RPBE on r2SCAN+rVV10 geometries run on a shorted capacitor of polar (Pca21) Hf0.5Zr0.5O2 (001) between Mo(110) electrodes, 8 cation planes thick, ordered alloy, bcc Mo strained to fit the film, abrupt single-domain model, polarization counted from cubic fluorite, with Ru in place of the metal of the electrode's first plane at its top interface, at the bottom electrode (remark: the same calculation in r2SCAN+rVV10 missed its lab check; an electrode reconstructed; includes any change in the interface's bonding) finished: ΔΦB for electrons (P away from electrode − P toward electrode) = 0.21 eV
r2SCAN+rVV10 run on orthorhombic (Pca2_1) Hf0.5Zr0.5O2(001) ferroelectric capacitor with Ta-terminated TaN(111) electrodes at zero bias, 8 cation planes thick, ordered alloy, rock-salt TaN strained to fit the film, abrupt single-domain model, polarization counted from cubic fluorite, with 1/2 O added and 1/2 H added for each outermost cation at its top interface, at the top electrode (remark: this method missed its lab check; an electrode reconstructed; includes any change in the interface's bonding) finished: ΔΦB for electrons (P away from electrode − P toward electrode) = -1.04 eV, λ_eff of the electrode/film interface = -0.071 angstrom
spin-polarized r2SCAN+rVV10 on geometries relaxed without spin run on short-circuited CoAl(001)/wz-Zn0.67Mg0.33O(0001)/CoAl(001) heterostructure with each electrode terminated by its Al plane, 8 cation planes thick, ordered alloy with zigzag chains of the rarer cation, CsCl-type CoAl strained to fit the film, single domain (remark: the same calculation in r2SCAN+rVV10 missed its lab check; an interface reacted; sensitive to the k-mesh; carriers spilled into the film in r2SCAN+rVV10, so barriers and fields reflect a pinned band edge, not the interface; includes any change in the interface's bonding) finished: ΔΦB for electrons (P away from electrode − P toward electrode) = 0.19 eV
PBEsol with a finer k-mesh on r2SCAN+rVV10 geometries run on short-circuited TiN(111)/wz-Al0.67Sc0.33N(0001)/TiN(111) heterostructure with each electrode terminated by its Ti plane, 8 cation planes thick, ordered alloy with zigzag chains of the rarer cation, rock-salt TiN strained to fit the film, abrupt single-domain model, with 1/3 H added for each outermost cation at its top interface, at the bottom electrode (remark: the same calculation in r2SCAN+rVV10 missed its lab check; the electrode is strained by up to 5.6%; includes any change in the interface's bonding) finished: ΔΦB for electrons (P away from electrode − P toward electrode) = -1.00 eV
LDA on r2SCAN+rVV10 geometries run on short-circuited IrAl(001)/wz-Zn0.67Mg0.33O(0001)/IrAl(001) heterostructure with each electrode terminated by its Al plane, 8 cation planes thick, ordered alloy with zigzag chains of the rarer cation, CsCl-type IrAl strained to fit the film, single domain (remark: the same calculation in r2SCAN+rVV10 missed its lab check; the electrode is strained by up to 6.2%; an interface reacted; a band edge is near the Fermi level in r2SCAN+rVV10, so carriers may spill into the film; includes any change in the interface's bonding) finished: ΔΦB for electrons (P away from electrode − P toward electrode) = -0.58 eV
LDA on r2SCAN+rVV10 geometries run on MFM capacitor at V = 0 (film: Pca21 Hf0.5Zr0.5O2 (111), both electrodes: Ru (0001)), 6 cation planes thick, ordered alloy, hcp Ru strained to fit the film, abrupt single-domain model, polarization counted from cubic fluorite, with Mo in place of the metal of the electrode's first plane at its top interface, at the top electrode (remark: the same calculation in r2SCAN+rVV10 missed its lab check; includes any change in the interface's bonding) finished: ΔΦB for electrons (P away from electrode − P toward electrode) = -0.12 eV
PBEsol on r2SCAN+rVV10 geometries run on MFM capacitor at V = 0 (film: Pca21 Hf0.5Zr0.5O2 (001), both electrodes: W (110)), 8 cation planes thick, ordered alloy, bcc W strained to fit the film, abrupt single-domain model, polarization counted from cubic fluorite, with Sc in place of all the outermost cations and 1/2 O removed for each outermost cation at its top interface, at the bottom electrode (remark: the same calculation in r2SCAN+rVV10 missed its lab check; includes any change in the interface's bonding) finished: ΔΦB for electrons (P away from electrode − P toward electrode) = -0.58 eV
PBEsol on r2SCAN+rVV10 geometries run on MFM capacitor at V = 0 (film: Pca21 ZrO2 (111), both electrodes: Ru (0001)), 6 cation planes thick, hcp Ru strained to fit the film, abrupt single-domain model, polarization counted from cubic fluorite, with 1/2 N added for each outermost cation at its top interface, at the bottom electrode (remark: the same calculation in r2SCAN+rVV10 missed its lab check; includes any change in the interface's bonding) finished: ΔΦB for electrons (P away from electrode − P toward electrode) = -0.17 eV
r2SCAN+rVV10 run on short-circuited Pt(111)/wurtzite Al0.67Sc0.33N(0001)/Pt(111) capacitor, 8 cation planes thick, ordered alloy with zigzag chains of the rarer cation, fcc Pt strained to fit the film, single domain, with In in place of all the outermost cations at its top interface, at the top electrode (remark: this method missed its lab check; a band edge is near the Fermi level in r2SCAN+rVV10, so carriers may spill into the film; an interface reacted; includes any change in the interface's bonding) finished: ΔΦB for electrons (P away from electrode − P toward electrode) = -0.84 eV, λ_eff of the electrode/film interface = -0.034 angstrom
RPBE on r2SCAN+rVV10 geometries run on short-circuited TiN(111)/wz-ZnO(0001)/TiN(111) heterostructure with each electrode terminated by its N plane, 8 cation planes thick, rock-salt TiN strained to fit the film, single domain (remark: the same calculation in r2SCAN+rVV10 missed its lab check; an electrode reconstructed; an interface reacted; a band edge may be pinned at the Fermi level; includes any change in the interface's bonding) finished: ΔΦB for electrons (P away from electrode − P toward electrode) = 0.31 eV
r2SCAN+rVV10 run on orthorhombic (Pca2_1) Hf0.5Zr0.5O2(001) ferroelectric capacitor with Ti-terminated TiN(111) electrodes at zero bias, 8 cation planes thick, ordered alloy, rock-salt TiN strained to fit the film, abrupt single-domain model, polarization counted from cubic fluorite, with 1/2 H added for each outermost cation at its top interface, at the bottom electrode (remark: this method missed its lab check; includes any change in the interface's bonding) finished: ΔΦB for electrons (P away from electrode − P toward electrode) = 0.60 eV, λ_eff of the electrode/film interface = 0.050 angstrom
r2SCAN+rVV10 run on MFM capacitor at V = 0 (film: Pca21 ZrO2 (001), both electrodes: Zr (0001)), 8 cation planes thick, hcp Zr strained to fit the film, abrupt single-domain model, polarization counted from cubic fluorite (remark: this method missed its lab check; the electrode is strained by up to 6.2%; an electrode reconstructed; includes any change in the interface's bonding) finished: ΔΦB for electrons (P away from electrode − P toward electrode) = 0.16 eV, λ_eff of the electrode/film interface = 0.013 angstrom